transition-state theory on rev-vdW-DF2//r2SCAN+rVV10 run on H-covered Si(001)-2×1 with rebonded SB steps, reaction H* + H* → H2(g) (recombinative desorption) at the two atoms of the upper terrace's last dimer (Si-H and Si-H), 4.73 nm² cell (remark: r2SCAN+rVV10 missed its lab check on barriers; a bare dimer is flat rather than buckled in some state) finished: log10 of the rate constant in s⁻¹ at 400 °C = -4.2, log10 of the rate constant in s⁻¹ at 600 °C = -0.1, log10 of the rate constant in s⁻¹ at 800 °C = 2.4, log10 of the rate constant in s⁻¹ at 1000 °C = 4.2
transition-state theory on ωB97M-V//r2SCAN+rVV10 run on OH-terminated α-cristobalite SiO₂(101), 4.9 single SiOH/nm², reaction O-GaEt2* → O-GaHEt* + CH2=CH2 (β-hydride elimination; following O-H* + GaEt3 → O-GaEt2* + C2H6; the grafted Ga is bonded to one O and one OH of the surface), 1.63 nm² supercell (remark: not checked against measurements) finished: log10 of the rate constant in s⁻¹ at 100 °C = -15.1, log10 of the rate constant in s⁻¹ at 200 °C = -9.1, log10 of the rate constant in s⁻¹ at 300 °C = -5.2, log10 of the rate constant in s⁻¹ at 400 °C = -2.4
transition-state theory on r2SCAN+rVV10 run on otherwise H-covered Si(001) with a (2×1) reconstruction, reaction SiH3* + H* → SiH2* + H2(g) (elimination from an adsorbed fragment; the group's H leaves with the other site's H, and its Si atom bonds to that site) at neighbouring atoms of two dimers in one row (Ge-SiH3 and Ge-H), 2.36 nm² supercell (remark: not checked against measurements) finished: log10 of the rate constant in s⁻¹ at 400 °C = -3.1, log10 of the rate constant in s⁻¹ at 600 °C = 1.1, log10 of the rate constant in s⁻¹ at 800 °C = 3.7, log10 of the rate constant in s⁻¹ at 1000 °C = 5.5
transition-state theory on rev-vdW-DF2//r2SCAN+rVV10 run on β-Si₃N₄(0001) terminated with 6.0 NH₂ and 6.0 NH groups per nm², reaction N-BCl2* + NH3 + NH3 → N-BCl(NH2)* + NH3·HCl (co-reactant's ligand exchange; following N-H* + BCl3 → N-BCl2* + HCl; the grafted B is bonded to one NH of the surface), 1.50 nm² supercell (remark: r2SCAN+rVV10 missed its lab check on barriers; the products lie above the transition state) finished: log10 of the surface reaction rate constant in s⁻¹, starting from the adsorbed state, at 100 °C = 8.7, log10 of the surface reaction rate constant in s⁻¹, starting from the adsorbed state, at 200 °C = 9.6, log10 of the surface reaction rate constant in s⁻¹, starting from the adsorbed state, at 300 °C = 10.1, log10 of the surface reaction rate constant in s⁻¹, starting from the adsorbed state, at 400 °C = 10.5